DFT results

At the rev-vdW-DF2 level, the band of the symmetric C-H stretch of CH2 bonded to C and O (mixed with the symmetric C-H stretch of CH3 bonded to C; one mode per cell) at the reacting site after the step O-H* + SiMe3(OEt) → O-SiMe2(OEt)* + CH4 on amorphous SiO2 with 4.1 OH/nm² (slab model with a cell area of 1.5 nm²) (remark: one small patch, and a learned potential made the glass; the product may have lower forms) shows a mean internuclear distance r of the bonds taking part in the stretch of 1.104 angstrom.